Crystal	Space group	Case	Theory	Result	measured
monoclinic Ge1 Hf2 O8 Zr1	P2/m	(001)-plane biaxial strain: -1%	r2SCAN meta-GGA	cell volume per atom 11.7 Å³ per atom	-
zinc-blende gallium nitride	F-43m	-	DFT (PBE)	calculated lowest direct bandgap 1.547 eV	band gap 3.3 eV (cubic)